First-principles data

compound; system; functional; remark; sublimation enthalpy at 298 K [kJ/mol]
solid Ca(C14H23)2(thf) (C14H23 has SMILES CC(C)c1cc(C(C)C)c(C(C)C)[cH-]1); molecular crystal, space group C2/c, 2 formula units per primitive cell, hypothetical packing copied from the Sr analogue; r2SCAN+rVV10//rev-vdW-DF2; the same calculation in rev-vdW-DF2 missed its lab check on differences between like compounds; 175.5